PBE0-D3(BJ) predicts that the gas-phase reaction TiCp(NH2)3 → TiCp(NH2)2 + NH2 (remark: not checked against measurements) has a BDE_298 of 300.2 kJ/mol and an entropy change of the reaction at 298 K and 1 bar of 182 J/(mol K).